{"compound": "Pt(111) at a terrace loading of 3.7 Cl/nm²", "system": "etch step *PtCl + *Cl → PtCl2(g) (the Pt is an adatom, and takes Cl from the terrace), lateral cell area of 1.07 nm²", "method": "rev-vdW-DF2//r2SCAN+rVV10", "remark": "not checked against measurements; its electronic state is in doubt", "surface reaction energy before product desorption [eV]": -0.24, "ΔE_reaction (product adsorbed, most stable form found) [eV]": -0.50}
{"compound": "dissociation of adsorbed ScHBr2 into adsorbed ScBr2 and H on the Al/Sc-terminated Al3Sc(111) surface", "method": "rev-vdW-DF2", "remark": "this method puts whole depositions too far uphill", "energy of reaction with all species adsorbed separately [eV]": -0.09}
{"compound": "bare Ru(0001)", "system": "reaction C6H9* + H2 → hexyne + H* at a full inhibitor layer of 3-hexyne (bound by hexyne → C6H9* + ½ H2; 3.2 per nm²), 1.57 nm² cell", "method": "r2SCAN+rVV10", "remark": "this method missed its lab check on layers' densities and losses", "energy change of reaction from isolated reactants to adsorbed products [eV]": -1.02, "energy of the separated products relative to the separated reactants [eV]": 1.73, "by-product desorption energy [eV]": 2.75}
{"compound": "dissociation of adsorbed HBr into adsorbed Br and H on Mo(321)", "method": "r2SCAN+rVV10//rev-vdW-DF2", "remark": "not checked against measurements", "energy of reaction with all species adsorbed separately [eV]": -2.99}
{"compound": "dissociation step *RhH(PF3)2 → *RhH(PF3) + *PF3 on the (111) facet of Rh", "method": "RPBE//rev-vdW-DF2", "remark": "this method puts whole depositions too far uphill; a bond is so stretched that an adsorbate may be little more than its pieces; a ligand is bound by another atom than usual", "energy of reaction with all species adsorbed separately [eV]": -0.08}
{"compound": "clean (0001) facet of Co", "system": "reaction AlMe2(OiPr) → C5H12AlO* + H* (by C-H scission; AlMe2(OiPr) = isopropoxodimethylaluminium), lateral cell area: 0.84 nm²", "method": "r2SCAN+rVV10", "remark": "not checked against measurements", "energy of the adsorbed products relative to the separated reactants, with surface annealing [eV]": -2.65}
{"compound": "CH2NH* → CHNH* + H* on the Sc/Si-terminated ScSi(010) surface (lattice constants c < a < b)", "method": "optB88-vdW//rev-vdW-DF2", "remark": "not checked against measurements", "energy of reaction with all species adsorbed separately [eV]": -0.02}
{"compound": "glassy Y2Si2O7", "system": "reaction Y-O + H2O → Y-OH + H-O of one molecule with one Y-O bond, minimum over the sampled bonds of this type", "method": "r2SCAN on r2SCAN+rVV10 geometries", "remark": "the same calculation in r2SCAN+rVV10 missed its lab check on reaction energies; a learned potential made the glass; the search is unsure in glasses with a metal; the attacked bond doesn't fully break", "reaction energy relative to the gas-phase molecule and the pristine glass (negative = exothermic) [eV]": -1.49}